We ran r2SCAN+U on Na2VSiO4(CO3) (P21/m) and found that its μ_0M is 0.076 T.
We ran r2SCAN on Ti3ZnIn2 (P4/mmm) and found that its μ_0M is 0.16 T and its spin polarisation at the Fermi level is 19 %.
When Ba7In3O2 (Cmmm) is calculated with r2SCAN, the μ_0M is 0.017 T and the spin polarisation at the Fermi level is -35 %.
We ran r2SCAN+rVV10 on Y7FeI12 (R-3) and found that its μ_0M is 0.016 T.
We ran r2SCAN on Ba2EuB6O12 (R-3) and found that its μ_0M is 0.29 T.
When TlIn2TiI6 (P1) is calculated with r2SCAN+U+rVV10, the μ_0M is 0.028 T.
When YCr2Mn10 (Cmcm) is calculated with r2SCAN, the μ_0M is 0.87 T and the spin polarisation at the Fermi level is 10 %.
We ran r2SCAN+rVV10 on Cs8PaO6 (R-3) and found that its μ_0M is 0.016 T and its spin polarisation at the Fermi level is 1 %.
We ran r2SCAN on Ti5PdZn6 (Immm) and found that its μ_0M is 0.059 T and its spin polarisation at the Fermi level is 6 %.
We ran r2SCAN on Ni24Ir5 (I-43m) and found that its μ_0M is 0.83 T and its spin polarisation at the Fermi level is -66 %.
We ran r2SCAN on Cs4PaO2(CO3)3 (C2/c) and found that its μ_0M is 0.032 T.
When anti-ThCr2Si2-type Ce2BiO2 is calculated with r2SCAN, the μ_0M is 0.18 T and the spin polarisation at the Fermi level is 82 %.